Computed values

- HfO2 in Pca21, C on O's site next to Mg on Hf's site, charge +1, spin 1/2, on the O site with 3 Hf at a mean 2.10 Å, about C1 symmetry, nucleus: O with 1 Mg at 2.03 Å and 3 Hf at 2.14 to 2.22 Å, 3.21 Å from the atom with the most spin: DD-PBE0 on HSE06 geometries (remark: the electron may be partly the host's own) isotropic ¹⁷O hyperfine coupling a -8.68 MHz, axial ¹⁷O hyperfine coupling b (A∥ = a + 2b) -2.09 MHz, quadrupole coupling eQVzz/h of ¹⁷O 1.46 MHz, net spin on the atom (in its Voronoi cell) 0.019 electrons